Simulation summary

## Mg2PdZn (#123), uniaxial strain ∥ [110]: -3%
DFT (PBE) results
remark: doubtful
average Fermi velocity: 9.309 10⁵ m/s
strain energy E_s: 5.790 meV per atom